Computed values

## CaLaAgGa (F-43m)
PET-OMat-S (machine-learned potential) results
cell volume per atom: 26 Å^3/atom